| formula | case | method | remark | result |
|---|---|---|---|---|
| α-cristobalite SiO₂(101) slab with a surface concentration of 4.9 F atoms per nm² | ligand transfer F* + NbCl5 → Cl* + NbFCl4, which hands Cl to a top Si atom (originally bonded to 3 O and 1 F), 1.63 nm² surface cell | RPBE//r2SCAN+rVV10 | not checked against measurements | binding energy of the reactant on the surface before reaction (negative if bound) 0.38 eV; reaction energy from the separated reactants to the separated products 0.26 eV; ΔE from separated reactants to adsorbed products, prior to desorption 0.64 eV; energy change on desorption of the gaseous product -0.38 eV |
| Si(100)-(2×1), with one Cl on each dimer atom | etch step (*Si)2CCl2 + HCl(g) → (*Si)CHCl2 + *SiCl (HCl breaking the C-Si back bond; once the site has reacted with 1 Cl2; C in place of the reacting Si atom), 1.18 nm² cell | r2SCAN+rVV10 | not checked against measurements; includes the strain of a crowded layer | initial-state adsorption energy E_ad (negative for binding) -0.16 eV; reaction energy ΔE_r (product relative to isolated reactants) -0.62 eV |